First-principles data

(110) face of rutile SnO2 without adsorbates, ligand transfer O* + MoF6 → O-MoF5* + F*, which hands F to a top Sn atom (originally bonded to 5 O), lateral cell area of 1.29 nm² / r²SCAN+rVV10 (remark: sensitive to the slab's thickness; the saddle may be that of another motion) / transition-state Bader charge of the reacting Sn atom 2.65 e / transition-state Bader charge of the reacting O atom -1.18 e / transition-state Bader charge of the reacting Mo atom 3.16 e / transition-state Bader charge of the reacting F atom -0.74 e